DFT results

Q: What does MACE-MPA-0 (machine-learned potential) give for Ga3NSb2 (I-4m2, No. 119) (remark: doubtful: it relaxed to a cell whose proportions differ from the given one's by over 8%)?
A: The volume is 22.2 Å³ per atom.

Q: What does PBEsol give for AlGaH6 (Imma, No. 74)?
A: The formation energy is 0.10 eV per atom.

Q: What does vdW-DF2 give for the (11-20) surface of InAuNiSn (P3m1) (4.2 Å film) (remark: doubtful)?
A: The density of states within about 0.2 eV of the Fermi level is 0.540 states/eV per atom.

Q: What does PBE give for a (110) surface slab of CoNiSi2 (thickness ≈ 9 Å, indexed as {110} in the underlying tetragonal cell, Cu substituted for the outermost Co)?
A: The density of states within about 0.2 eV of the Fermi level is 0.301 states/eV per atom.

Task: estimate the PBEsol result for InGa2Al2As5 (R3m, No. 160).
Answer: volume 23.8 Å³ per atom

Q: What does PBE+D3(BJ) give for Bi substituting for W (site 2 of 2) in W2MoVS8 (Pmm2) (1 in 4)?
A: The lattice constant a is 3.245 Å, the lattice constant b is 11.92 Å, the lattice constant c is 5.599 Å, the mean distance from the doped site to its 6 nearest neighbours is 2.615 Å and the change in volume per atom is 5.721 %.

Task: estimate the PBEsol result for Lu substituting for Ba in BaTaO3 (Pm-3m) (1 in 8) (remark: doubtful: it includes the strain energy of another functional's geometry).
Answer: substitution energy 2.93 eV

Q: What does PW91 give for HfSiC2(11-20) (P3m1, No. 156) (6.7 Å slab) (remark: doubtful: it includes the strain energy of another functional's geometry)?
A: The surface energy is 1.40 J/m².

Q: What does r2SCAN give for ZnSiN2 (P3m1, No. 156)?
A: The lattice constant a is 3.044 Å, the lattice constant c is 5.221 Å, the density is 4.814 g/cm³, the mean distance to the nearest neighbour is 1.776 Å and the shortest distance between two atoms is 1.644 Å.

Q: What does PBE give for Li2PbMgP2O8 (P-3)?
A: The calculated widest gap near the Fermi level is 4.873 eV and the calculated gap between filled and empty levels is 4.873 eV.

Task: estimate the PBE result for LiAg3Cl4(100) (C2/m, No. 12) (6.4 Å slab).
Answer: calculated band gap 2.06 eV

Q: What does PBE give for CuInSSe (R3m)?
A: The volume is 23.5 Å³ per atom.

In experiments on BaZrO3 (cubic perovskite, Pm-3m), the band gap is 5.3 eV.
Q: What does rSCAN give for BaZrO3 (I4/mcm, No. 140)?
A: The calculated band gap is 3.76 eV.

Task: estimate the BLYP result for the (11-20) surface of NbWCN (P3m1) (7.4 Å film).
Answer: work function 3.66 eV

Task: estimate the MACE-MPA-0 (machine-learned potential) result for Mg3Zn2O5 (C2/m, No. 12).
Answer: bulk modulus 158 GPa

Q: What does PBEsol give for MoNi (P4/mmm, No. 123)?
A: The bulk modulus is 261 GPa.

Q: What does PET-MAD-S 1.6 (machine-learned potential) give for a Sb atom occupying a S lattice site (Sb_S) (site 1 of 2) in Mg2Hg2SeS3 (Fmm2, No. 42) (1 in every 12 substituted)?
A: The substitution energy is 2.53 eV.

Task: estimate the revPBE+D3(BJ) result for Ge2AsP (Cm, No. 8).
Answer: mean electron effective mass 0.12 electron masses

Task: estimate the PBE result for YInN2(110) (P4/mmm, No. 123) (7.2 Å slab).
Answer: work function 3.79 eV

Q: What does PBEsol give for Ba2HF3 (R3m, No. 160)?
A: The lowest optical phonon at the zone centre (negative if imaginary) is 64.56 cm⁻¹.

Task: estimate the LDA result for Pb3SSeTe(11-20) (P3m1, No. 156) (6.4 Å slab).
Answer: electron affinity 4.30 eV

Q: What does PBE give for Zn4TeSe3 (P-43m, No. 215)?
A: The volume is 25.1 Å³ per atom.

Task: estimate the PBE+D3(BJ) result for chalcopyrite CuAlTe2(110) (8.5 Å slab).
Answer: ionization potential 5.00 eV

Q: What does MEAM (force field) give for NiCu2(001) (I4/mmm, No. 139) (5.3 Å slab)?
A: The surface energy is 1.39 J/m².